Relaxed structures from a DFT study of Be on Si's site at the 30° Shockley partial in Si (Fd-3m)

They can include metastable forms and reference structures, such as a clean host or a free molecule. Learned potentials proposed many of the starting structures, and made any amorphous part.

The defect in the dipole's cell (BeSi575, charge -1, net moment 1 μB), relaxed in r2SCAN:
576
Lattice="20.5541 -18.8822 0.9265 19.5229 18.8822 -0.7957 0 0 15.3992" pbc="T T T"
Si 11.991 9.03 -0.315
Si 27.567 9.821 -0.268
Si 25.384 6.668 -0.178
Si 25.362 9.017 -0.186
Si 14.232 9.81 -0.2
Si 14.256 12.178 -0.18
Si 16.552 3.531 -0.083
Si 23.23 3.527 -0.072
Si 16.5 5.887 -0.149
Si 23.173 5.88 -0.125
Si 18.726 6.666 -0.122
Si 18.706 9.023 -0.138
Si 20.93 9.806 -0.134
Si 20.938 12.163 -0.106
Si 23.158 12.948 -0.133
Si 16.499 12.953 -0.116
Si 23.193 15.305 -0.067
Si 21.021 2.739 -0.045
Si 16.556 15.313 -0.044
Si 18.799 16.106 -0.019
Si 12.381 -0.412 0.141
Si 18.92 -0.398 0.083
Si 14.553 0.388 0.069
Si 21.126 0.385 0.063
Si 12.424 -2.78 0.266
Si 25.765 -2.739 0.256
Si 28.093 -6.655 0.409
Si 10.289 -6.037 0.433
Si 10.285 -3.728 0.435
Si 30.327 -3.457 0.447
Si 30.33 -5.839 0.52
Si 8.048 -6.729 0.553
Si 5.877 -2.774 0.67
Si 32.593 -2.726 0.833
Si 5.951 -0.392 0.847
Si 3.786 0.41 0.938
Si 39.54 -0.407 1.06
Si 37.345 0.394 1.108
Si 4.062 2.765 1.161
Si 6.33 3.531 1.243
Si 32.801 -0.38 1.269
Si 6.375 5.896 1.32
Si 33.103 3.599 1.423
Si 33.127 5.938 1.472
Si 8.625 6.65 1.52
Si 30.894 2.86 1.632
Si 28.699 6.705 1.597
Si 28.687 9.045 1.625
Si 10.878 9.838 1.586
Si 9.186 -0.625 1.717
Si 10.95 2.694 1.682
Si 13.136 5.879 1.683
Si 26.504 5.883 1.732
Si 15.356 9.029 1.738
Si 24.254 9.798 1.748
Si 13.174 3.516 1.764
Si 26.551 3.527 1.769
Si 19.843 5.879 1.812
Si 15.368 6.667 1.76
Si 22.06 6.663 1.8
Si 22.038 9.016 1.787
Si 17.589 9.809 1.784
Si 24.254 12.147 1.774
Si 17.606 12.169 1.812
Si 19.836 12.953 1.828
Si 28.792 -0.379 1.9
Si 17.681 2.742 1.865
Si 24.349 2.742 1.856
Si 19.899 3.525 1.869
Si 19.886 15.311 1.899
Si 22.111 16.107 1.882
Si 15.599 -0.401 2.043
Si 22.268 -0.4 1.988
Si 11.247 0.367 2.038
Si 17.805 0.389 2.006
Si 24.468 0.388 1.952
Si 17.955 -16.119 2.088
Si 20.182 -15.321 2.074
Si 20.236 -12.964 2.147
Si 20.183 -3.536 2.116
Si 15.728 -2.756 2.129
Si 22.4 -2.753 2.122
Si 15.815 -12.163 2.199
Si 22.466 -12.178 2.166
Si 15.82 -9.813 2.226
Si 22.486 -9.819 2.197
Si 18.036 -9.028 2.191
Si 24.719 -9.038 2.246
Si 18.017 -6.675 2.18
Si 24.712 -6.675 2.226
Si 13.571 -5.909 2.241
Si 20.234 -5.891 2.171
Si 13.529 -3.555 2.192
Si 26.907 -3.522 2.224
Si 30.861 0.6 2.246
Si 11.386 -9.071 2.344
Si 26.943 -5.885 2.306
Si 9.17 -2.885 2.327
Si 29.132 -2.697 2.303
Si 29.201 -9.85 2.406
Si 11.375 -6.732 2.368
Si 31.452 -6.665 2.472
Si 6.942 -5.957 2.497
Si 6.961 -3.619 2.545
Si 33.7 -5.906 2.665
Si 33.744 -3.541 2.737
Si 7.255 0.365 2.696
Si 36.011 -2.775 2.816
Si 2.712 -0.405 2.855
Si 0.52 0.399 2.905
Si 36.279 -0.419 3.03
Si 34.112 0.379 3.114
Si 7.476 2.707 3.151
Si 34.191 2.76 3.298
Si 32.024 6.711 3.417
Si 9.747 3.433 3.537
Si 29.787 3.708 3.527
Si 9.752 5.825 3.48
Si 29.784 6.017 3.535
Si 11.993 9.028 3.539
Si 11.988 6.648 3.582
Si 27.582 9.806 3.578
Si 14.319 2.735 3.731
Si 27.648 2.759 3.703
Si 16.495 5.882 3.702
Si 23.182 5.881 3.723
Si 18.721 6.664 3.729
Si 25.394 6.669 3.665
Si 18.706 9.022 3.711
Si 25.368 9.02 3.661
Si 14.231 9.813 3.653
Si 20.93 9.807 3.715
Si 14.252 12.182 3.677
Si 20.944 12.165 3.742
Si 16.495 12.954 3.741
Si 23.167 12.951 3.714
Si 27.698 0.389 3.826
Si 21.027 2.741 3.804
Si 16.545 3.524 3.769
Si 23.235 3.527 3.777
Si 16.547 15.314 3.816
Si 23.215 15.309 3.778
Si 18.787 16.106 3.838
Si 18.955 -0.397 3.925
Si 25.522 -0.398 3.923
Si 21.157 0.387 3.907
Si 21.271 -16.116 3.992
Si 16.876 -15.318 4.038
Si 23.514 -15.321 4.019
Si 19.059 -2.751 4.031
Si 12.228 -0.43 4.048
Si 14.442 0.385 3.951
Si 16.913 -12.961 4.106
Si 23.574 -12.962 4.094
Si 19.133 -12.174 4.082
Si 19.145 -9.817 4.113
Si 21.368 -9.033 4.119
Si 21.352 -6.676 4.106
Si 16.904 -5.894 4.106
Si 23.578 -5.896 4.135
Si 16.851 -3.541 4.054
Si 23.529 -3.54 4.072
Si 12.417 -2.776 4.123
Si 25.749 -2.745 4.113
Si 25.816 -12.186 4.162
Si 12.507 -9.84 4.24
Si 25.844 -9.818 4.185
Si 14.712 -9.032 4.162
Si 14.694 -6.683 4.155
Si 28.084 -9.037 4.304
Si 28.093 -6.656 4.258
Si 10.245 -5.918 4.29
Si 10.226 -3.556 4.299
Si 30.339 -3.448 4.292
Si 8.046 -6.729 4.403
Si 30.332 -5.837 4.356
Si 5.918 -2.792 4.512
Si 6.129 -0.429 4.635
Si 32.627 -2.736 4.658
Si 3.921 0.392 4.742
Si 30.924 0.606 4.703
Si 32.979 -0.403 5.015
Si 39.49 -0.407 4.951
Si 37.297 0.395 5.012
Si 4.08 2.756 5
Si 6.344 3.521 5.076
Si 33.128 3.608 5.245
Si 6.384 5.89 5.161
Si 33.136 5.946 5.318
Si 30.927 2.859 5.36
Si 8.63 6.649 5.366
Si 10.874 9.846 5.435
Si 10.922 2.68 5.547
Si 13.127 5.867 5.537
Si 28.695 6.72 5.498
Si 28.687 9.056 5.5
Si 13.159 3.5 5.619
Si 26.544 3.542 5.63
Si 26.498 5.895 5.589
Si 15.361 6.66 5.611
Si 22.063 6.663 5.647
Si 15.355 9.023 5.587
Si 22.037 9.015 5.635
Si 17.589 9.804 5.633
Si 24.253 9.798 5.596
Si 24.249 12.146 5.627
Si 28.98 -0.358 5.69
Si 17.686 2.744 5.712
Si 24.345 2.744 5.711
Si 19.902 3.526 5.718
Si 19.846 5.881 5.659
Si 17.61 12.164 5.66
Si 19.84 12.952 5.675
Si 19.894 15.31 5.742
Si 22.122 16.107 5.722
Si 17.832 0.391 5.832
Si 24.444 0.39 5.844
Si 17.95 -16.117 5.949
Si 20.178 -15.319 5.932
Si 15.635 -0.401 5.851
Si 22.249 -0.401 5.862
Si 20.233 -12.961 6.001
Si 15.823 -12.158 6.045
Si 22.464 -12.172 6.02
Si 22.487 -9.813 6.048
Si 18.038 -9.026 6.043
Si 18.016 -6.673 6.034
Si 20.233 -5.89 6.025
Si 13.537 -3.557 6.042
Si 20.18 -3.536 5.97
Si 15.734 -2.756 5.972
Si 22.396 -2.754 5.979
Si 11.09 0.347 5.988
Si 15.822 -9.809 6.077
Si 24.721 -9.031 6.098
Si 24.718 -6.667 6.076
Si 13.577 -5.91 6.084
Si 26.92 -3.506 6.075
Si 29.158 -2.687 6.146
Si 11.388 -9.07 6.17
Si 11.38 -6.734 6.17
Si 26.952 -5.874 6.154
Si 29.201 -9.85 6.256
Si 31.443 -6.652 6.325
Si 9.144 -2.875 6.305
Si 6.937 -5.961 6.351
Si 6.944 -3.624 6.423
Si 33.691 -5.898 6.521
Si 33.728 -3.529 6.603
Si 7.09 0.394 6.65
Si 35.992 -2.766 6.675
Si 2.775 -0.405 6.654
Si 0.582 0.399 6.717
Si 36.154 -0.401 6.924
Si 9.141 -0.622 6.96
Si 33.948 0.418 7.025
Si 7.446 2.725 7.021
Si 34.155 2.781 7.157
Si 9.744 5.832 7.334
Si 32.028 6.714 7.266
Si 9.731 3.443 7.394
Si 29.849 3.547 7.365
Si 29.828 5.905 7.377
Si 11.983 6.651 7.431
Si 11.991 9.032 7.386
Si 27.568 9.823 7.431
Si 27.659 2.764 7.55
Si 25.382 6.673 7.517
Si 25.361 9.021 7.51
Si 14.232 9.81 7.499
Si 14.257 12.178 7.521
Si 27.851 0.418 7.636
Si 14.332 2.735 7.577
Si 16.552 3.531 7.617
Si 23.23 3.528 7.631
Si 16.5 5.887 7.551
Si 23.174 5.881 7.575
Si 18.726 6.667 7.578
Si 18.707 9.024 7.562
Si 20.931 9.806 7.565
Si 20.939 12.163 7.594
Si 23.159 12.948 7.567
Si 16.5 12.953 7.584
Si 23.193 15.305 7.633
Si 25.64 -0.389 7.743
Si 21.023 2.739 7.656
Si 16.558 15.313 7.657
Si 18.8 16.106 7.681
Si 21.286 -16.115 7.836
Si 12.38 -0.412 7.841
Si 18.926 -0.397 7.79
Si 14.552 0.388 7.77
Si 21.135 0.386 7.775
Si 16.858 -15.319 7.893
Si 23.526 -15.322 7.86
Si 23.58 -12.962 7.939
Si 19.129 -12.174 7.934
Si 16.847 -3.537 7.907
Si 23.541 -3.53 7.921
Si 19.056 -2.75 7.885
Si 16.907 -12.961 7.959
Si 25.823 -12.19 8.007
Si 19.147 -9.816 7.964
Si 25.846 -9.82 8.034
Si 14.708 -9.034 8.013
Si 21.371 -9.03 7.97
Si 14.685 -6.684 8.008
Si 21.36 -6.672 7.956
Si 16.896 -5.891 7.958
Si 23.586 -5.888 7.986
Si 12.424 -2.78 7.966
Si 25.767 -2.74 7.967
Si 12.494 -9.822 8.091
Si 28.09 -6.652 8.112
Si 10.289 -6.037 8.133
Si 10.285 -3.728 8.135
Si 28.084 -9.034 8.153
Si 30.325 -5.826 8.213
Si 30.323 -3.432 8.164
Si 8.049 -6.728 8.253
Si 5.877 -2.774 8.369
Si 32.6 -2.716 8.528
Si 5.95 -0.393 8.547
Si 3.785 0.41 8.639
Si 39.548 -0.407 8.763
Si 37.356 0.395 8.813
Si 4.062 2.765 8.861
Si 6.33 3.532 8.943
Si 32.827 -0.374 8.959
Si 6.376 5.897 9.02
Si 33.112 3.607 9.124
Si 33.133 5.945 9.173
Si 8.625 6.652 9.22
Si 30.902 2.878 9.335
Si 28.702 6.715 9.304
Si 28.689 9.052 9.327
Si 10.875 9.848 9.283
Si 9.185 -0.625 9.416
Si 10.949 2.694 9.381
Si 13.135 5.88 9.382
Si 26.503 5.902 9.429
Si 15.356 9.031 9.438
Si 24.254 9.798 9.448
Si 13.174 3.516 9.463
Si 26.549 3.554 9.477
Si 19.844 5.88 9.511
Si 15.367 6.668 9.46
Si 22.061 6.663 9.501
Si 22.038 9.016 9.487
Si 17.589 9.81 9.484
Si 24.254 12.147 9.473
Si 17.605 12.169 9.512
Si 19.836 12.953 9.528
Si 17.682 2.743 9.565
Si 24.357 2.744 9.555
Si 19.9 3.525 9.57
Si 19.885 15.311 9.599
Si 22.111 16.107 9.582
Si 15.6 -0.401 9.743
Si 22.303 -0.394 9.693
Si 28.823 -0.353 9.656
Si 11.245 0.367 9.737
Si 17.806 0.39 9.707
Si 24.52 0.393 9.674
Si 17.959 -16.117 9.791
Si 20.185 -15.32 9.775
Si 20.238 -12.962 9.849
Si 20.192 -3.53 9.819
Si 15.728 -2.755 9.83
Si 22.412 -2.747 9.831
Si 15.82 -12.158 9.9
Si 22.468 -12.176 9.867
Si 15.824 -9.809 9.927
Si 22.489 -9.815 9.898
Si 18.04 -9.024 9.892
Si 24.721 -9.033 9.947
Si 18.022 -6.671 9.881
Si 24.717 -6.669 9.928
Si 13.572 -5.907 9.942
Si 20.24 -5.886 9.873
Si 13.53 -3.554 9.892
Si 26.916 -3.509 9.937
Si 30.899 0.617 9.922
Si 11.388 -9.067 10.045
Si 26.947 -5.876 10.011
Si 9.17 -2.885 10.027
Si 29.136 -2.68 10.029
Si 29.2 -9.846 10.107
Si 11.377 -6.729 10.069
Si 31.447 -6.65 10.174
Si 6.943 -5.958 10.198
Si 6.961 -3.619 10.245
Si 33.698 -5.903 10.362
Si 33.742 -3.539 10.439
Si 7.255 0.365 10.396
Si 36.01 -2.774 10.515
Si 2.713 -0.406 10.557
Si 0.521 0.398 10.609
Si 36.282 -0.419 10.731
Si 34.114 0.375 10.82
Si 7.476 2.707 10.85
Si 34.189 2.754 11
Si 32.027 6.715 11.119
Si 9.747 3.434 11.237
Si 29.793 3.716 11.235
Si 9.752 5.826 11.179
Si 29.79 6.022 11.239
Si 11.991 9.032 11.236
Si 11.987 6.651 11.28
Si 27.583 9.807 11.281
Si 14.318 2.735 11.43
Si 27.65 2.781 11.397
Si 16.495 5.883 11.401
Si 23.183 5.881 11.422
Si 18.721 6.665 11.428
Si 25.395 6.671 11.369
Si 18.706 9.023 11.411
Si 25.368 9.021 11.362
Si 14.23 9.816 11.351
Si 20.93 9.807 11.415
Si 14.25 12.185 11.376
Si 20.944 12.164 11.441
Si 16.493 12.955 11.44
Si 23.167 12.95 11.414
Si 21.031 2.741 11.503
Si 16.545 3.525 11.469
Si 23.24 3.527 11.478
Si 16.544 15.315 11.516
Si 23.214 15.308 11.478
Si 18.784 16.106 11.538
Si 18.963 -0.395 11.622
Si 25.617 -0.367 11.65
Si 14.44 0.385 11.65
Si 21.168 0.388 11.604
Si 27.819 0.447 11.625
Si 21.272 -16.115 11.693
Si 16.872 -15.319 11.739
Si 23.514 -15.32 11.72
Si 19.062 -2.749 11.731
Si 12.227 -0.43 11.747
Si 16.913 -12.962 11.807
Si 23.575 -12.96 11.795
Si 19.133 -12.172 11.783
Si 19.148 -9.814 11.813
Si 21.372 -9.027 11.819
Si 21.361 -6.668 11.807
Si 16.906 -5.892 11.806
Si 23.589 -5.883 11.839
Si 16.854 -3.539 11.754
Si 23.556 -3.522 11.778
Si 12.416 -2.776 11.823
Si 25.783 -2.721 11.837
Si 25.817 -12.183 11.862
Si 12.51 -9.836 11.941
Si 25.846 -9.814 11.886
Si 14.714 -9.03 11.862
Si 14.696 -6.681 11.855
Si 28.085 -9.029 12.005
Si 28.098 -6.647 11.963
Si 10.245 -5.917 11.991
Si 10.226 -3.556 11.999
Si 30.327 -3.426 12.04
Si 8.046 -6.729 12.105
Si 30.332 -5.818 12.06
Si 5.918 -2.793 12.212
Si 6.13 -0.43 12.335
Si 32.623 -2.736 12.356
Si 3.922 0.392 12.443
Si 30.828 0.53 12.355
Si 32.931 -0.397 12.697
Si 39.485 -0.407 12.654
Si 37.29 0.393 12.716
Si 4.081 2.756 12.7
Si 6.344 3.521 12.776
Si 33.101 3.581 12.943
Si 6.384 5.89 12.86
Si 33.125 5.925 13.018
Si 30.902 2.791 13.05
Si 8.63 6.649 13.065
Si 10.875 9.847 13.133
Si 10.922 2.68 13.246
Si 13.126 5.869 13.235
Si 28.696 6.715 13.202
Si 28.688 9.052 13.202
Si 13.159 3.501 13.317
Si 26.55 3.541 13.338
Si 26.499 5.892 13.293
Si 15.361 6.661 13.31
Si 22.063 6.662 13.346
Si 15.354 9.024 13.286
Si 22.037 9.015 13.335
Si 17.589 9.805 13.333
Si 24.253 9.796 13.298
Si 24.249 12.144 13.328
Be 28.992 -0.367 13.423
Si 17.686 2.744 13.41
Si 24.351 2.743 13.412
Si 19.903 3.526 13.416
Si 19.846 5.881 13.358
Si 17.609 12.165 13.359
Si 19.84 12.951 13.374
Si 19.893 15.31 13.441
Si 22.121 16.107 13.422
Si 15.635 -0.401 13.548
Si 17.831 0.391 13.526
Si 24.461 0.389 13.543
Si 17.947 -16.119 13.649
Si 20.176 -15.319 13.632
Si 22.261 -0.399 13.557
Si 20.234 -12.96 13.701
Si 15.813 -12.168 13.745
Si 22.464 -12.17 13.719
Si 22.491 -9.809 13.748
Si 18.035 -9.03 13.743
Si 18.016 -6.675 13.733
Si 20.234 -5.891 13.724
Si 13.536 -3.558 13.741
Si 20.183 -3.535 13.668
Si 15.734 -2.755 13.671
Si 22.4 -2.752 13.677
Si 11.09 0.348 13.687
Si 15.819 -9.816 13.777
Si 24.726 -9.023 13.798
Si 24.731 -6.656 13.777
Si 13.577 -5.91 13.784
Si 26.983 -3.47 13.788
Si 11.387 -9.071 13.87
Si 11.38 -6.735 13.87
Si 26.964 -5.847 13.857
Si 29.207 -2.57 13.895
Si 29.202 -9.849 13.954
Si 31.442 -6.653 14.023
Si 9.144 -2.875 14.005
Si 6.936 -5.961 14.052
Si 6.943 -3.623 14.123
Si 33.688 -5.895 14.222
Si 33.726 -3.527 14.301
Si 7.091 0.394 14.349
Si 35.988 -2.767 14.375
Si 2.774 -0.405 14.354
Si 0.58 0.398 14.417
Si 36.128 -0.4 14.621
Si 9.141 -0.622 14.66
Si 33.909 0.411 14.716
Si 7.447 2.724 14.72
Si 34.143 2.772 14.854
Si 9.745 5.831 15.033
Si 32.019 6.702 14.964
Si 9.732 3.442 15.093
Si 29.831 3.509 15.054
Si 29.824 5.876 15.076
Si 11.984 6.65 15.131
Si 27.854 0.34 15.224
Si 27.648 2.701 15.246
Si 14.332 2.735 15.276
Si 21.285 -16.116 15.535
Si 25.637 -0.385 15.459
Si 16.848 -15.324 15.591
Si 23.526 -15.323 15.559
Si 23.58 -12.963 15.638
Si 19.125 -12.177 15.633
Si 16.844 -3.539 15.605
Si 23.542 -3.533 15.618
Si 19.053 -2.752 15.581
Si 16.902 -12.966 15.657
Si 25.822 -12.191 15.705
Si 19.144 -9.819 15.663
Si 25.846 -9.821 15.732
Si 14.704 -9.04 15.712
Si 21.369 -9.032 15.669
Si 14.683 -6.688 15.707
Si 21.358 -6.675 15.654
Si 16.894 -5.894 15.657
Si 23.584 -5.891 15.683
Si 12.49 -9.831 15.789
Si 28.084 -9.036 15.852
